First-principles data

AM05 gives strontium on the barium site in SnGa4Pd3Ba2 [C222] (on 1 of 6 sublattice sites) (remark: doubtful: it includes the strain energy of another functional's geometry) an energy of substitution of -0.09 eV.